First-principles data

DFT (r2SCAN) predicts that Mn in place of Al at the Al3Sc(111)/AlN(000-1) (wurtzite, N-terminated) coincidence interface (one solute atom per 1.16 nm², matched at 4:13 surface cells, rotated by 13.9°, AlN strained by 3.2% and 3.2%) (remark: this method missed its lab check; an idealized interface, with no sites tried inside the AlN; the conductor would break within itself first; the fracture surfaces are metastable) has a ΔW_sep per solute atom (Rice-Wang), solute on the Al3Sc fracture surface, negative for embrittlement of 0.28 eV and a ΔW_sep/A, solute on the Al3Sc fracture surface of 0.04 J m-2.
DFT (r2SCAN) gives Hf at the coincidence interface between Ru(0001) and β-Si3N4(0001) (one solute atom per 1.58 nm², matched at 25:3 surface cells, rotated by 30°, Si3N4 strained by 2.6% and 2.6%) (remark: this method missed its lab check; an idealized interface, with no sites tried inside the Si3N4; the fracture surfaces are metastable) a ΔW_sep per solute atom (Rice-Wang), solute on the Ru fracture surface, negative for embrittlement of 0.62 eV and a solute-induced change in work of separation, with the solute on the Ru side after fracture of 0.06 J m-2.
DFT (PBEsol) gives Mn substituting for Al at the coincidence interface of NiAl(110) with Ta-terminated WC-type TaN(0001) (one solute atom per 1.51 nm², matched at 13:20 surface cells, rotated by 16.1°, TaN strained by 1.5% and -0.6%) (remark: the same calculation in r2SCAN missed its lab check; an idealized interface, with no sites tried inside the TaN; the conductor would break within itself first) a ΔW_sep per solute atom (Rice-Wang), solute on the TaN fracture surface, negative for embrittlement of 2.55 eV.
DFT (r2SCAN) predicts that Zr at the Al Σ3 (111)[1-10] symmetric tilt GB (fcc) (one solute atom per 0.83 nm²) (remark: only its sign was checked against measurements; may depend on the cell's size) has a solute-induced change in the work of separation per solute atom in the Rice-Wang model, lowest-energy site on either fracture surface (negative = embrittling) of 0.11 eV and a W_sep(segregated) − W_sep(clean), solute at the lowest-energy site on either fracture surface of 0.02 J m-2.
DFT (PBEsol) predicts that aluminum solute at the Σ11[1-10](113) symmetrical tilt grain boundary in face-centered cubic gold (one solute atom per 0.71 nm²) (remark: only its sign in r2SCAN was checked against measurements; a lower, rearranged form isn't counted) has a Rice-Wang ΔW_sep per solute, no solute migration to a better surface site after cleavage (< 0 embrittling) of 0.96 eV.
DFT (PBEsol) predicts that B at the Σ13 (431)[-111] symmetric tilt grain boundary in bcc W (one solute atom per 1.02 nm²) (remark: only its sign in r2SCAN was checked against measurements) has a solute-induced change in the work of separation per solute atom in the Rice-Wang model, lowest-energy site on either fracture surface (negative = embrittling) of 0.62 eV.
DFT (r2SCAN) predicts that Sn at the coincidence interface of Cu(001) with TiN(001) (one solute atom per 0.83 nm², matched at 13:9 surface cells, rotated by 33.7°, TiN strained by 1.5% and 1.5%) (remark: this method missed its lab check; an idealized interface, with no sites tried inside the TiN) has a ΔW_sep per solute atom (Rice-Wang), solute on the TiN fracture surface, negative for embrittlement of 0.80 eV and a ΔW_sep/A, solute on the TiN fracture surface of 0.15 J m-2.
RPBE predicts that substitutional Ru on Si sites at the (101) twin boundary of C54-TiSi2 (one solute atom per 0.80 nm², with a the shortest axis and c the longest) (remark: not checked against measurements) has a solute-induced change in the work of separation per solute atom in the Rice-Wang model, lowest-energy site on either fracture surface (negative = embrittling) of -0.60 eV.
RPBE predicts that Mn at the Rh/TaN coincidence phase boundary, (111) plane of Rh against the N-terminated (0001) plane of WC-type TaN (one solute atom per 1.00 nm², matched at 16:13 surface cells, rotated by 13.9°, TaN strained by 1.5% and 1.5%) (remark: the same calculation in r2SCAN missed its lab check; an idealized interface, with no sites tried inside the TaN; the fracture surfaces are metastable) has a ΔW_sep per solute atom (Rice-Wang), solute on the Rh fracture surface, negative for embrittlement of 0.46 eV.
DFT (PBEsol) gives Al3Sc(111)/SiO2(0001) coincidence interface (α-quartz, O-terminated), Ru on Sc site (one solute atom per 0.87 nm², matched at 3:4 surface cells, rotated by 30°, SiO2 strained by 1.7% and 1.7%) (remark: the same calculation in r2SCAN missed its lab check; an idealized interface, with no sites tried inside the SiO2; the partner has distorted; a lower structure may exist; the conductor would break within itself first; the fracture surfaces are metastable; the bare oxygen-rich face may have a lower form) a ΔW_sep per solute atom (Rice-Wang), solute on the Al3Sc fracture surface, negative for embrittlement of -0.65 eV.
RPBE gives Pd at the symmetric Σ7 [-111] tilt grain boundary on the (321) plane in bcc Mo (one solute atom per 0.93 nm²) (remark: only its sign in r2SCAN was checked against measurements) a solute-induced change in the work of separation per solute atom in the Rice-Wang model, lowest-energy site on either fracture surface (negative = embrittling) of -0.71 eV.
rev-vdW-DF2 predicts that Zn at the coincidence interface of Mo(110) with two sheets of graphene (one solute atom per 1.12 nm², matched at 16:22 surface cells, rotated by 6.2°, graphene strained by -0.1% and -2.6%) (remark: the same calculation in r2SCAN missed its lab check; an idealized interface, with no sites tried inside the graphene) has a ΔW_sep per solute atom (Rice-Wang), solute on the Mo fracture surface, negative for embrittlement of -0.18 eV.
DFT (PBEsol) predicts that Ni at the (11-23)[1-100] symmetric tilt grain boundary in hcp Ru (one solute atom per 0.83 nm²) (remark: only its sign in r2SCAN was checked against measurements) has a Rice-Wang ΔW_sep per solute, no solute migration to a better surface site after cleavage (< 0 embrittling) of -0.42 eV.
DFT (r2SCAN) gives interstitial N at the coincidence interface of tetragonal MoSi2(110) with N-terminated TiN(111) (one solute atom per 0.71 nm², matched at 4:9 surface cells, rotated by 0.1°, TiN strained by 0.9% and 0.6%) (remark: this method missed its lab check; an idealized interface, with no sites tried inside the TiN; the fracture surfaces are metastable) a ΔW_sep per solute atom (Rice-Wang), solute on the MoSi2 fracture surface, negative for embrittlement of -1.34 eV and a ΔW_sep/A, solute on the MoSi2 fracture surface of -0.30 J m-2.
DFT (PBEsol) predicts that substitutional W at the Ni site of the Σ5 (210)[001] symmetric tilt grain boundary in CsCl-type NiAl (one solute atom per 0.73 nm²) (remark: not checked against measurements) has a solute-induced change in the work of separation per solute atom in the Rice-Wang model, lowest-energy site on either fracture surface (negative = embrittling) of -0.23 eV.
RPBE gives Mo occupying a Co site at the coincidence-site-lattice Σ5 (310)[001] symmetric tilt boundary in fluorite CoSi2 (one solute atom per 0.89 nm²) (remark: not checked against measurements; a lower, rearranged form isn't counted; the host has moments that may be an artifact; the fracture surfaces are metastable) a solute-induced change in the work of separation per solute atom in the Rice-Wang model, lowest-energy site on either fracture surface (negative = embrittling) of -0.34 eV.
RPBE gives Si-site Zr at the coincidence heterointerface of CoSi2(111) (Si termination) with TaN(0001) (WC prototype, Ta termination) (one solute atom per 0.86 nm², matched at 7:12 surface cells, rotated by 10.9°, TaN strained by -2.2% and -2.2%) (remark: the same calculation in r2SCAN missed its lab check; an idealized interface, with no sites tried inside the TaN; the conductor would break within itself first) a ΔW_sep per solute atom (Rice-Wang), solute on the CoSi2 fracture surface, negative for embrittlement of 0.76 eV.
DFT (PBEsol) gives Sb substituting for Si at the coincidence interface of B20 CoSi(001) with N-terminated TiN(111) (one solute atom per 1.15 nm², matched at 6:15 surface cells, rotated by 0°, TiN strained by 1.5% and -2.4%) (remark: the same calculation in r2SCAN missed its lab check; an idealized interface, with no sites tried inside the TiN; the interface was relaxed in a higher electronic state) a ΔW_sep per solute atom (Rice-Wang), solute on the CoSi fracture surface, negative for embrittlement of -1.43 eV.
DFT (PBEsol) predicts that Ag substituting for Rh at the Σ3 (111)[1-10] symmetric tilt grain boundary in RhAl with the CsCl structure (one solute atom per 0.61 nm²) (remark: not checked against measurements; the fracture surfaces are metastable) has a solute-induced change in the work of separation per solute atom in the Rice-Wang model, lowest-energy site on either fracture surface (negative = embrittling) of -1.66 eV.
RPBE gives Ta at the Σ13 (510)[001] STGB in fcc Cu (one solute atom per 0.98 nm²) (remark: only its sign in r2SCAN was checked against measurements) a solute-induced change in the work of separation per solute atom in the Rice-Wang model, lowest-energy site on either fracture surface (negative = embrittling) of 0.46 eV.
RPBE gives P substituting for Al at the coincidence interface of Al-terminated θ-CuAl2(001) with Ti(0001) (one solute atom per 1.08 nm², matched at 3:15 surface cells, rotated by 15°, Ti strained by 0.1% and -3.6%) (remark: the same calculation in r2SCAN missed its lab check; an idealized interface, with no sites tried inside the Ti; the partner has distorted; may depend strongly on the coverage; the interface was relaxed in a higher electronic state; the conductor would break within itself first; the fracture surfaces are metastable) a ΔW_sep per solute atom (Rice-Wang), solute on the Ti fracture surface, negative for embrittlement of -0.88 eV.
RPBE gives Co-segregated Mo(110)/wz-AlN(000-1) coincidence interface, N-terminated (one solute atom per 0.84 nm², matched at 6:5 surface cells, rotated by 19.5°, AlN strained by 1.4% and -0.6%) (remark: the same calculation in r2SCAN missed its lab check; an idealized interface, with no sites tried inside the AlN) a ΔW_sep per solute atom (Rice-Wang), solute on the Mo fracture surface, negative for embrittlement of -0.03 eV.
DFT (PBEsol) predicts that interstitial N at the coincidence interface of Pnma NiSi(010) with Ta-terminated WC-type TaN(0001) (one solute atom per 1.42 nm², matched at 5:19 surface cells, rotated by 7.4°, TaN strained by 3.5% and -3%) (remark: the same calculation in r2SCAN missed its lab check; an idealized interface, with no sites tried inside the TaN; the conductor would break within itself first) has a ΔW_sep per solute atom (Rice-Wang), solute on the NiSi fracture surface, negative for embrittlement of 0.26 eV.
DFT (r2SCAN) predicts that C11b WSi2 with Mg substituted on W sites at the (112)[1-10] symmetric tilt grain boundary (one solute atom per 0.82 nm²) (remark: not checked against measurements) has a solute-induced change in the work of separation per solute atom in the Rice-Wang model, lowest-energy site on either fracture surface (negative = embrittling) of -1.57 eV, a W_sep(segregated) − W_sep(clean), solute at the lowest-energy site on either fracture surface of -0.31 J m-2 and a free surface segregation energy E_seg (bulk WSi2 substitutional reference, solute in its lowest-energy site on either fracture surface, exothermic negative) of -2.84 eV.